Ba2Au6AgZn (C2/m)
functional: GGA-PBEsol
min. internuclear distance: 2.491 angstrom

Ba4SbSe2Br (I4/mmm), P-for-Se substitution (PSe), 1 of 8 replaced
functional: GGA-PBEsol
calculated widest gap in the density of states around EF: 0.503 eV
calculated gap between the highest occupied and lowest unoccupied levels: 0.000 eV